Simulation summary

[GGA-PBEsol] CoNa₂NiO₄ (P-3m1, #164), (0001) plane strained biaxially by -1.6%: strain perpendicular to the (0001) plane = 1.065 %
[GGA-PBE] GaAl6As6Sb (R3m), -1% biaxial strain in the (0001) plane: strain perpendicular to the (0001) plane = 0.489 %
[GGA-PBEsol] Cd₂OS (P3m1, #156), (0001) plane strained biaxially by +3.6%: strain perpendicular to the (0001) plane = -3.832 %
[GGA-PBE] Hg2SSe (P3m1), -1.2% biaxial strain in the (0001) plane: strain perpendicular to the (0001) plane = 0.987 %